| crystal | symmetry | case | functional | result |
|---|---|---|---|---|
| TiVS2Te2 | P-6m2 | on the lattice of TiMoS2Te2 | HLE17 | near-Fermi-level density of states (DOS, window half-width ≈ 0.2 eV) 0.541 states/eV per atom; spin polarisation near the Fermi level 45.01 %; maximum spin magnetic moment on a single atom 1.901 μB |
| TaNi<sub>2</sub>In | Fm-3m | - | PBEsol | near-Fermi-level density of states (DOS, window half-width ≈ 0.2 eV) 0.570 states/eV per atom; average Fermi velocity 3.606 10⁵ m/s; arithmetic mean of the Voigt and Reuss shear moduli 60.71 GPa; polycrystalline Young's modulus (Hill) 165.1 GPa; elastic constant C<sub>11</sub> 235.2 GPa; elastic constant C<sub>12</sub> 176.5 GPa |